Q: What does DFT-HSE06 give for Al3 Ti2(110) (P4/m) (8.9 Å film) (remark: doubtful: it includes the strain energy of another functional's geometry)?
A: The surface energy γ is 2.43 J m-2.

Task: estimate the SOGGA result for Co2 Nb1 Sb2 Sc1(100) (Pmn2₁) (10.5 Å film) (remark: doubtful: it includes the strain energy of another functional's geometry).
Answer: surface energy γ 2.04 J m-2

Q: What does WC give for C4 Hf5 N1(100) (C2/m) (14.1 Å film) (remark: doubtful: it includes the strain energy of another functional's geometry)?
A: The surface energy γ is 4.22 J m-2.

Q: What does WC give for Hf6 P2 Pt1(10-10) (P-62m) (19.0 Å film) (remark: doubtful: it includes the strain energy of another functional's geometry)?
A: The surface energy γ is 1.80 J m-2.

Task: estimate the optB88-vdW result for Mg1 Sc1 Y1(100) (P4/nmm) (8.4 Å film) (remark: doubtful: it includes the strain energy of another functional's geometry).
Answer: surface energy γ 1.23 J m-2

Q: What does mBEEF give for Ag1 Pd2 Sb1(110) (Fm-3m) (4.6 Å film) (remark: doubtful: it includes the strain energy of another functional's geometry)?
A: The surface energy γ is 0.64 J m-2.

Q: What does HSE03 give for Au1 La1 S2(010) (C2/m) (11.5 Å film) (remark: doubtful: it includes the strain energy of another functional's geometry)?
A: The surface energy γ is 0.49 J m-2.

Q: What does DFT-HSE06 give for the (100) surface of CaHfS3 (Pnma) (7.0 Å film)?
A: The surface energy γ is 0.64 J m-2.

Q: What does PET-OMat-S (machine-learned potential) give for the (10-10) surface of Sr2MgS3 (P-3m1) (10.5 Å film)?
A: The surface energy γ is 0.81 J m-2.

Task: estimate the DFT-r2SCAN result for As2 Co1 O6(11-20) (P-31m) (9.6 Å film) (remark: not the ground state).
Answer: surface energy γ 1.35 J m-2

Q: What does DFT-HSE06 give for Cu5 Rh2(110) (C2/c) (8.3 Å film) (remark: doubtful: it includes the strain energy of another functional's geometry)?
A: The surface energy γ is 1.77 J m-2.

Task: estimate the BEEF-vdW result for the (10-10) surface of La2Sc (R32) (5.3 Å film) (remark: doubtful: it includes the strain energy of another functional's geometry).
Answer: surface energy γ 0.89 J m-2